r2SCAN+rVV10 with HSE06 band edges run on CaF2(111) (Fm-3m) deposited on ScPO4(100) (I41/amd) finished: band offset VBM(CaF2) − VBM(ScPO4) = -1.26 eV, band offset CBM(CaF2) − CBM(ScPO4) = 1.52 eV
r2SCAN+rVV10 with HSE06 band edges run on BaF2(111) (Fm-3m) deposited on MgCl2(0001) (P-3m1) finished: band offset VBM(BaF2) − VBM(MgCl2) = -0.210 eV, band offset CBM(BaF2) − CBM(MgCl2) = 1.62 eV
r2SCAN+rVV10 with HSE06 band edges run on Pnma MoO3(100) on P63/mmc MoS2(0001) finished: band offset VBM(MoO3) − VBM(MoS2) = -2.30 eV, band offset CBM(MoO3) − CBM(MoS2) = -0.544 eV
r2SCAN+rVV10 with HSE06 band edges run on CdCl2(0001) (R-3m) deposited on RbPrSe2(10-11) (R-3m), fit 2 (remark: 4f levels left out) finished: band offset VBM(CdCl2) − VBM(RbPrSe2) = -3.81 eV, band offset CBM(CdCl2) − CBM(RbPrSe2) = -1.46 eV
r2SCAN+rVV10 with HSE06 band edges run on MgCl2(0001) (P-3m1) deposited on IrF3(0001) (R-3c) finished: band offset VBM(MgCl2) − VBM(IrF3) = -3.23 eV, band offset CBM(MgCl2) − CBM(IrF3) = 0.542 eV
r2SCAN+rVV10 with HSE06 band edges run on NaF(100) (Fm-3m) deposited on Bi12SiO20(100) (I23) finished: band offset VBM(NaF) − VBM(Bi12SiO20) = -2.41 eV, band offset CBM(NaF) − CBM(Bi12SiO20) = 3.06 eV
r2SCAN+rVV10 with HSE06 band edges run on BaF2(111) (Fm-3m) deposited on Mg2Si(111) (Fm-3m) finished: band offset VBM(BaF2) − VBM(Mg2Si) = -7.10 eV, band offset CBM(BaF2) − CBM(Mg2Si) = 1.20 eV
r2SCAN+rVV10 with HSE06 band edges run on SrO(100) (Fm-3m) deposited on ScAlO3(001) (Pnma) finished: band offset VBM(SrO) − VBM(ScAlO3) = 0.820 eV, band offset CBM(SrO) − CBM(ScAlO3) = -0.941 eV
r2SCAN+rVV10 with HSE06 band edges run on Ga4GeO8(20-1) (C2/m) deposited on CaPtF6(11-20) (R-3) finished: band offset VBM(Ga4GeO8) − VBM(CaPtF6) = 0.706 eV, band offset CBM(Ga4GeO8) − CBM(CaPtF6) = 0.308 eV
r2SCAN+rVV10 with HSE06 band edges run on YAlO3(100) (Pnma) deposited on CdS(110) (F-43m) finished: band offset VBM(YAlO3) − VBM(CdS) = -1.75 eV, band offset CBM(YAlO3) − CBM(CdS) = 3.50 eV
r2SCAN+rVV10 with HSE06 band edges run on CaTiO3(010) (Pnma) deposited on LaAlO3(100) (Pm-3m), fit 3 finished: band offset VBM(CaTiO3) − VBM(LaAlO3) = 0.187 eV, band offset CBM(CaTiO3) − CBM(LaAlO3) = -0.755 eV
r2SCAN+rVV10 with HSE06 band edges run on CaSnF6(01-12) (R-3) deposited on CaF2(110) (Fm-3m) finished: band offset VBM(CaSnF6) − VBM(CaF2) = -0.717 eV, band offset CBM(CaSnF6) − CBM(CaF2) = -2.24 eV
r2SCAN+rVV10 with HSE06 band edges run on MnTiO3(0001) (R-3) deposited on BaAl2O4(0001) (P6322) finished: band offset VBM(MnTiO3) − VBM(BaAl2O4) = 1.49 eV, band offset CBM(MnTiO3) − CBM(BaAl2O4) = -0.791 eV
r2SCAN+rVV10 with HSE06 band edges run on R-3m GaGeTe(0001) on P-3m1 Ge2As2Te5(0001) finished: band offset VBM(GaGeTe) − VBM(Ge2As2Te5) = 0.0232 eV, band offset CBM(GaGeTe) − CBM(Ge2As2Te5) = 0.375 eV
r2SCAN+rVV10 with HSE06 band edges run on ZnPdF6(0001) (R-3) deposited on ZrS2(0001) (P-3m1) finished: band offset VBM(ZnPdF6) − VBM(ZrS2) = -3.11 eV, band offset CBM(ZnPdF6) − CBM(ZrS2) = -0.880 eV
r2SCAN+rVV10 with HSE06 band edges run on Ar(111) (Fm-3m) deposited on ThSiO4(100) (I41/amd) finished: band offset VBM(Ar) − VBM(ThSiO4) = -3.18 eV, band offset CBM(Ar) − CBM(ThSiO4) = 0.425 eV
r2SCAN+rVV10 with HSE06 band edges run on K3Sb(0001) (P63/mmc) deposited on K3Bi(0001) (P63/mmc) finished: band offset VBM(K3Sb) − VBM(K3Bi) = -0.384 eV, band offset CBM(K3Sb) − CBM(K3Bi) = 0.314 eV
r2SCAN+rVV10 with HSE06 band edges run on CaF2(111) (Fm-3m) deposited on BaHBr(001) (P4/nmm) finished: band offset VBM(CaF2) − VBM(BaHBr) = -4.04 eV, band offset CBM(CaF2) − CBM(BaHBr) = 1.37 eV
r2SCAN+rVV10 with HSE06 band edges run on CuAlTe2(001) (I-42d) deposited on AgGaS2(101) (I-42d) finished: band offset VBM(CuAlTe2) − VBM(AgGaS2) = 0.999 eV, band offset CBM(CuAlTe2) − CBM(AgGaS2) = 0.839 eV
r2SCAN+rVV10 with HSE06 band edges run on BeO(0001)A (P63mc) deposited on Si2N2O(100) (Cmc21), fit 4 finished: band offset VBM(BeO) − VBM(Si2N2O) = -3.84 eV, band offset CBM(BeO) − CBM(Si2N2O) = -0.894 eV
r2SCAN+rVV10 with HSE06 band edges run on Fm-3m SrF2(111) on R-3m RbYS2(0001) finished: band offset VBM(SrF2) − VBM(RbYS2) = -6.77 eV, band offset CBM(SrF2) − CBM(RbYS2) = -0.921 eV
r2SCAN+rVV10 with HSE06 band edges run on Fm-3m LiCl(100) on P41212 SiO2(001) finished: band offset VBM(LiCl) − VBM(SiO2) = 0.700 eV, band offset CBM(LiCl) − CBM(SiO2) = 1.04 eV
r2SCAN+rVV10 with HSE06 band edges run on SrF2(111) (Fm-3m) deposited on HfS3(001) (P21/m) finished: band offset VBM(SrF2) − VBM(HfS3) = -2.75 eV, band offset CBM(SrF2) − CBM(HfS3) = 4.38 eV
r2SCAN+rVV10 with HSE06 band edges run on C2/c Nb2O5(001) on Pnma SnSe(100) finished: band offset VBM(Nb2O5) − VBM(SnSe) = -3.53 eV, band offset CBM(Nb2O5) − CBM(SnSe) = -0.407 eV
r2SCAN+rVV10 with HSE06 band edges run on PbTe(100) (Fm-3m) deposited on NaI(100) (Fm-3m) finished: band offset VBM(PbTe) − VBM(NaI) = 1.83 eV, band offset CBM(PbTe) − CBM(NaI) = -2.26 eV
r2SCAN+rVV10 with HSE06 band edges run on ZrO2(100) (P42/nmc) deposited on Cr2O3(01-12) (R-3c), fit 2 finished: band offset VBM(ZrO2) − VBM(Cr2O3) = -0.789 eV, band offset CBM(ZrO2) − CBM(Cr2O3) = 0.358 eV
r2SCAN+rVV10 with HSE06 band edges run on NaBiO3(0001) (R-3) deposited on Al2O3(0001) (R-3c) finished: band offset VBM(NaBiO3) − VBM(Al2O3) = -1.44 eV, band offset CBM(NaBiO3) − CBM(Al2O3) = -7.00 eV
r2SCAN+rVV10 with HSE06 band edges run on LiBr(100) (Fm-3m) deposited on Li2O(111) (Fm-3m) finished: band offset VBM(LiBr) − VBM(Li2O) = -1.70 eV, band offset CBM(LiBr) − CBM(Li2O) = -2.23 eV
r2SCAN+rVV10 with HSE06 band edges run on Pna21 ZnCl2(010) on Fm-3m PbSe(100) finished: band offset VBM(ZnCl2) − VBM(PbSe) = -2.72 eV, band offset CBM(ZnCl2) − CBM(PbSe) = 2.54 eV
r2SCAN+rVV10 with HSE06 band edges run on Fm-3m Ba2MgWO6(100) on C2/m Al2O3(100) finished: band offset VBM(Ba2MgWO6) − VBM(Al2O3) = -0.293 eV, band offset CBM(Ba2MgWO6) − CBM(Al2O3) = -2.64 eV
r2SCAN+rVV10 with HSE06 band edges run on Sb2S3(100) (Pnma) deposited on LaAlO3(110) (Pm-3m) finished: band offset VBM(Sb2S3) − VBM(LaAlO3) = 1.78 eV, band offset CBM(Sb2S3) − CBM(LaAlO3) = -1.31 eV
r2SCAN+rVV10 with HSE06 band edges run on Fm-3m LiCl(100) on P-4m2 AlInAs2(001) [zincblende (100)] finished: band offset VBM(LiCl) − VBM(AlInAs2) = -3.52 eV, band offset CBM(LiCl) − CBM(AlInAs2) = 2.97 eV